Computed values

Task: estimate the DD-PBE0 on HSE06 geometries result for C on O's site next to La on Hf's site in monoclinic HfO2 (space group P21/c) (charge +2, spin 1/2, on the O site with 3 Hf at a mean 2.08 Å, about C1 symmetry, nucleus: Hf with 7 O at 2.02 to 2.27 Å, 3.21 Å from the atom with the most spin).
Answer: net spin within the atom's Voronoi cell 0.014 electrons